Al₄AsSb₃ in P4̄3m, point defect W_Al, atomically ordered alloy by HSE06 => distance from the W atom to its nearest neighbour, As (charge 0) 2.50 Å, displacement of the W atom from the lattice site (charge 0) 0.30 Å